First-principles data

HSE12 run on Hf5Ge3 (P63/mcm), In substituting for Ge, 1 in 12 finished: density of states N(E) averaged over approximately E_F ± 0.4 eV = 0.332 states/eV per atom
r2SCAN run on Au2Ag2In (R3m) finished: density of states N(E) averaged over approximately E_F ± 0.4 eV = 0.306 states/eV per atom
PBEsol run on aluminum titanium carbide Al₄Ti₃C₆ (#166) finished: density of states N(E) averaged over approximately E_F ± 0.4 eV = 0.173 states/eV per atom
v2-sregTM run on In₃AuCa₃SiGe (#174) finished: density of states N(E) averaged over approximately E_F ± 0.4 eV = 0.233 states/eV per atom